DFT results

## TbSO₅H (space group P2₁/c)
r²SCAN results
electron density of states mass: 2.6 m_e
effective density of conduction states at 300 K: 1e+20 per cm³
distance to the next conduction band: 0.00 eV
hole mass: 8.3 m_e
hole density of states mass: 6.3 m_e
effective density of valence states at 300 K: 3.9e+20 per cm³